{"compound": "MoNb4W5 (110)", "space_group": "P4/mmm", "system": "9.0 Å film", "method": "r²SCAN", "work function Φ [eV]": 4.6}
{"compound": "Ba5O4", "space_group": "I4/m", "system": "(101) surface, 9.3 Å film", "method": "GGA-PBEsol", "DOS near E_F (about ±0.2 eV) [states/eV per atom]": 0.387}
{"compound": "Ta3W5", "space_group": "Im-3m", "method": "HSE", "DOS near E_F (about ±0.4 eV) [states/eV per atom]": 0.476}
{"compound": "Cu2NbZn3 (110)", "space_group": "P4/mmm", "system": "4.0 Å film", "method": "HSE", "DOS near E_F (about ±0.2 eV) [states/eV per atom]": 0.455}